First-principles data

InMgBi (F-43m, cubic), pressure: 3 GPa
functional: HSE03
calculated bandgap energy: 0.0 eV

Ca2ScTaO6 (P4/mmm, tetragonal)
functional: DFT-PBEsol
Hill-averaged shear modulus GH: 91.66 GPa
isotropic Young's modulus in the Voigt–Reuss–Hill (VRH) scheme: 232.6 GPa
single-crystal elastic constant C11: 275.1 GPa
single-crystal elastic constant C12: 141.2 GPa
single-crystal elastic constant C13: 76.90 GPa

AgIr2Cu (P4/mmm, tetragonal)
functional: DFT-PBEsol
ΘD (elastic): 272.7 K

ZnTl2SnAs4 (I-42m)
functional: DFT-PBEsol
formation enthalpy: 0.0 eV atom⁻¹